At the HSE06 at r²SCAN's lattice level, H at an interstitial site in m-HfO2 (charge -1, C1 symmetry, local vibrational mode: the 3rd highest of 3) shows a ν_harm of 1006 cm⁻¹.